Computed values

## Co$_5$PtNi$_2$ intermetallic (I4/mmm)
N12 results
magnetic moment: 1.22 μB per atom